| crystal | space group | measured | theory | remark | E_f [eV per atom] |
|---|---|---|---|---|---|
| GeZr2SiO8 | I-4 | - | DFT (PBEsol) | - | -2.95 |
| lithium carbide LiC | P-6m2 | Li2C2 (orthorhombic, Immm): formation enthalpy = -14.2 kcal/mol | PET-OMat-S (machine-learned potential) | - | 1.54 |
| rock salt LiCl | Fm-3m | formation enthalpy = -408.6 kJ/mol (298 K) | DFT (PBE) | - | -1.97 |
| magnesium gallium carbide MgGa2C2 | P-6m2 | - | DFT (PBE) | - | 0.80 |
| tin cadmium oxide Sn3CdO4 | Cm | - | DFT-LDA | doubtful: it includes the strain energy of another functional's geometry | -1.31 |
| Na4Br3Cl | Pm-3m | - | DFT (PBE) | - | -1.70 |
| Al2SiO5 | Cmcm | Al2SiO5 (sillimanite, Pnma): formation enthalpy = -2587.8 kJ/mol (298 K) | SevenNet-l3i5 (machine-learned potential) | - | -2.83 |
| NbPt2S2Te4 | P3m1 | - | DFT-LDA | doubtful: it includes the strain energy of another functional's geometry | -0.48 |
| cobalt tin hydride CoSnH3 | Cmcm | - | PBE+D3(BJ) | - | 0.16 |
| W2NbReS8 | P3m1 | - | DFT (PBEsol) | doubtful: it includes the strain energy of another functional's geometry | -0.89 |
| CaB2PtO6 | R-3 | - | DFT (PBE) | - | -2.06 |
| spinel ZnIn2O4 | Fd-3m | - | DFT (PBEsol) | - | -1.60 |
| Au3SnSb | P2/m | - | PET-OMat-S (machine-learned potential) | - | -0.08 |
| Sn2SeS | P4/mmm | - | DFT (PBEsol) | - | -0.44 |
| AsTe | Fm-3m | - | DFT (PBE) | - | 0.09 |
| monoclinic RbH2PO4 | P21/c | RbH2PO4 (I-42d): formation enthalpy = -1569.7 kJ/mol, or -2.0336 eV/atom (298 K) | r2SCAN meta-GGA | - | -1.95 |
| scandium indium oxide ScInO3 | Pm-3m | - | revPBE | - | -1.76 |
| W-Pt compound WPt | Pmma | - | SevenNet-l3i5 (machine-learned potential) | - | -0.27 |
| yttrium indium gallium oxide YInGa2O6 | R3 | - | MACE-MPA-0 (machine-learned potential) | - | -2.30 |
| lithium molybdenum sulfide LiMo3S6 | P-3m1 | - | DFT-LDA | doubtful: it includes the strain energy of another functional's geometry | -0.90 |
| Mo4SSeTe6 | Pm | - | r2SCAN+rVV10 | doubtful: it includes the strain energy of another functional's geometry | -0.41 |
| Ru-Co compound Ru3Co5 | Pmm2 | - | revTPSS | doubtful: it includes the strain energy of another functional's geometry | 0.20 |
| manganese platinum ruthenium antimonide Mn3PtRu2Sb3 | P3m1 | - | r2SCAN meta-GGA | doubtful: it includes the strain energy of another functional's geometry | -0.27 |
| Sc-Nb-Pt compound ScNbPt2 | Amm2 | - | DFT (PBEsol) | - | -0.85 |